{"compound": "α-cristobalite SiO2(101) with 4.9 single silanols per nm²", "system": "band of the bend of CH bonded to two C and Hf (mixed with the C-C stretch of CH bonded to two C and Hf; the 3rd highest in wavenumber of 6 such; 4 modes per cell) at the reacting site before the step O-Hf(C5H5)2Cl* + H2O → O-Hf(C5H5)2(OH)* + HCl (earlier: HfCp2Cl2 binds at O-H and loses Cl as HCl), 1.6 nm² cell", "method": "DFT (PBEsol)", "remark": "not checked against measurements; rough, from few k-points", "IIR per cell (in-plane, x + y) [km/mol]": 8.4}
{"compound": "β-Si3N4(0001) with surface densities of 6.0 nm⁻² for NH2 and 6.0 nm⁻² for NH", "system": "band of the rock of CH3 bonded to Si (mixed with the bend of NH bonded to two Si; the 3rd highest in wavenumber of 3 such; one mode per cell) at the reacting site after the step N-H* + SiMe3Cl → N-SiMe3* + HCl, cell area 1.5 nm²", "method": "rev-vdW-DF2", "remark": "not checked against measurements; the product may have lower forms; less sure, as it couples to atoms that were held", "infrared band strength per cell for out-of-plane polarisation [km/mol]": 0.9}